* LaBrI$_{2}$ (space group P2$_{1}$/m, no. 11), neutral La vacancy defect (Vac$_{La}$), relative to the pure elements, supercell of 32 atoms: PBEsol (remark: doubtful) energy of formation 8.76 eV
* NiFe$_{2}$Te$_{2}$, sheet: r²SCAN (remark: doubtful) work function φ 4.31 eV
* Ba2AuTe2F2 (space group P-4m2), neutral F vacancy (site 1 of 2), 28-atom cell, from the pure elements: r2SCAN+SOC energy of formation 4.70 eV
* ordered Zr$_{0.75}$Ti$_{0.25}$As (11$\bar{2}$0) (space group P3m1, no. 156), 7.5 Å thin film: PBEsol surface energy γ 1.59 J/m2